formula & space group & expt. & functional & rigidity modulus [GPa] & elastic modulus (E) [GPa] \\
\hline
L12 Pt3Cu & Pm-3m & - & r²SCAN+rVV10 & 82 & 222 \\
TiSe3 & P21/m & - & r²SCAN+D4 & 21 & 52 \\
AlB2-type Ga2Ca & P6/mmm & - & r2SCAN & 34 & 84 \\
Co2GdB2 & I4/mmm & - & r2SCAN & 109 & 264 \\
Be2GeSiAs4 & I-4 & - & r²SCAN+rVV10 & 61 & 147 \\
Ni2Np & Fd-3m & - & r2SCAN & 51 & 135 \\
Hf3TaN4 & Pm-3m & - & r2SCAN & 160 & 406 \\
V3BaO8 & P21/m & - & r2SCAN & 33 & 87 \\
Pd5PbSi & P4/mmm & - & r2SCAN & 56 & 150 \\
B2 GaNi & - & - & PBEsol & 49 & 135 \\
TiLi4S4 & I-42m & - & r²SCAN+rVV10 & 15 & 39 \\
AuCa3N & Pm-3m & - & r2SCAN & 32 & 81 \\
FeZn3Hg8Te12 & P1 & - & r²SCAN+rVV10 & 16 & 43 \\
CrVO4-type thallium(III) phosphate & - & - & r2SCAN & 36 & 94 \\
Cu2Hf & I4/mmm & - & r2SCAN & 45 & 123 \\
orthorhombic dicobalt silicide & - & Young's modulus = 150 GPa & PBEsol & 121 & 314 \\